Task: estimate the DFT-r2SCAN result for MgMo3S4 (P-1, no. 2).
Answer: elastic constant C24 0.8 GPa, elastic constant C25 1.0 GPa, elastic constant C26 0.5 GPa, elastic constant C34 -7.1 GPa, elastic constant C35 10.0 GPa and elastic constant C36 0.8 GPa

Q: What does r²SCAN+U give for FeGeO3 (C2/c, no. 15)?
A: The elastic constant C11 is 146 GPa, the elastic constant C12 is 73.9 GPa, the elastic constant C13 is 106 GPa, the elastic constant C22 is 138 GPa, the elastic constant C23 is 93.6 GPa and the elastic constant C33 is 192 GPa.

Q: What does DFT-r2SCAN give for ordered Sr2.5Ca2.5Mg (C2/m, no. 12)?
A: The elastic constant C44 is 14.0 GPa, the elastic constant C55 is 13.8 GPa, the elastic constant C66 is 7.2 GPa, the elastic constant C15 is 1.8 GPa, the elastic constant C25 is 0.2 GPa and the elastic constant C35 is 0.5 GPa.

Q: What does DFT-r2SCAN give for CaAgP3O9 (P-1)?
A: The elastic constant C24 is -2.6 GPa, the elastic constant C25 is 0.6 GPa, the elastic constant C26 is -2.2 GPa, the elastic constant C34 is 2.9 GPa, the elastic constant C35 is 8.7 GPa and the elastic constant C36 is -5.1 GPa.

Task: estimate the DFT-r2SCAN result for Gd2Ge2O7 (P-1).
Answer: elastic constant C11 209 GPa, elastic constant C12 73.3 GPa, elastic constant C13 92.6 GPa, elastic constant C22 223 GPa, elastic constant C23 67.9 GPa and elastic constant C33 201 GPa

Task: estimate the r²SCAN+rVV10 result for Y3Sb2Te (P-3m1, no. 164).
Answer: elastic constant C11 117 GPa, elastic constant C12 33.0 GPa, elastic constant C13 47.3 GPa, elastic constant C33 99.9 GPa, elastic constant C44 56.5 GPa and elastic constant C14 21.1 GPa

Q: What does DFT-r2SCAN give for TiW (Cmmm, no. 65)?
A: The elastic constant C11 is 291 GPa, the elastic constant C12 is 171 GPa, the elastic constant C13 is 138 GPa, the elastic constant C22 is 319 GPa, the elastic constant C23 is 167 GPa and the elastic constant C33 is 249 GPa.

Task: estimate the DFT-r2SCAN result for Ta6W (C2/m, no. 12).
Answer: elastic constant C11 310 GPa, elastic constant C12 175 GPa, elastic constant C13 157 GPa, elastic constant C22 309 GPa, elastic constant C23 169 GPa and elastic constant C33 306 GPa